Computed values

* CoRhIrV (space group Pmmm), at 4 GPa: r2SCAN longest distance from Co to its first shell of neighbours 2.639 Å, change in volume -1.304 %
* FeCoB2 (space group Amm2), +2% biaxial strain in the (100) plane: PBEsol longest distance from Co to its first shell of neighbours 2.147 Å, strain normal to the (100) plane -2.108 %
* Co3Ru4Mo (space group Cmm2): r2SCAN longest distance from Co to its first shell of neighbours 2.715 Å
* RhCo6 (space group C2/m), +1% biaxial strain in the (001) plane: r2SCAN longest distance from Co to its first shell of neighbours 2.582 Å, strain normal to the (001) plane -0.612 %
* Ca2Co2N3 (space group C2/m), at 10 GPa: PBEsol longest distance from Co to its first shell of neighbours 1.923 Å, change in volume -6.519 %
* TiCoScSi2 (space group C2/m), +2% (100) biaxial strain: r2SCAN longest distance from Co to its first shell of neighbours 2.350 Å, strain normal to the (100) plane -1.304 %